{"formula": "reaction NH3* + O* → NH2* + OH* on the Mo(111) surface", "xc": "r²SCAN+rVV10//rev-vdW-DF2", "remark": "the same calculation in rev-vdW-DF2 missed its lab check", "activation barrier from the separately adsorbed reactants [eV]": 0.30}
{"formula": "reaction Ru(hfac)2* + O* → Ru(hfac)* + CF3C(O)2CHC(CF3)O* on Ru(0001)", "case": "hfac: hexafluoroacetylacetonate", "xc": "RPBE//rev-vdW-DF2", "remark": "close to its periodic image, so may depend on the cell's size; only an estimate, as no saddle converged", "activation barrier from the separately adsorbed reactants [eV]": 2.55}
{"formula": "step AlCl(ad) + H(ad) → HCl(ad) + Al(ad) on the Rh (111) facet", "xc": "rev-vdW-DF2", "remark": "this method missed its lab check", "activation barrier from the separately adsorbed reactants [eV]": 2.07}
{"formula": "the reaction Ir(C2H4)2(Cp)* + O* → Ir(C2H4)2* + cyclo[CH(O)CHCHCHCH]* on Ir(211)", "xc": "r²SCAN+rVV10//rev-vdW-DF2", "remark": "the same calculation in rev-vdW-DF2 missed its lab check; only an estimate, as no saddle converged", "activation barrier from the separately adsorbed reactants [eV]": 1.28}